Simulation summary

Crystal & Symmetry & Functional & E_form [eV/atom] \\
\hline
PdTeSe & P3m1, No. 156 & r2SCAN+rVV10 & -0.34 \\
LaMn2Ni3 & Cmmm & DFT-r2SCAN & -0.21 \\
InSn4Sb & R-3m, No. 166 & DFT-r2SCAN & 0.05 \\
Sc3Sb2Se & Immm & r2SCAN+rVV10 & -1.37 \\